LDA run on Ca4AsSe2Cl (I4/mmm) (remark: doubtful) finished: electron band mass = 0.37 m0